{"formula": "Mg4AgAl", "sg": "I422", "xc": "r2SCAN", "average Bader volume per Mg atom [Å³]": 11.2, "average Bader volume per Ag atom [Å³]": 41.2, "average Bader volume per Al atom [Å³]": 37.6}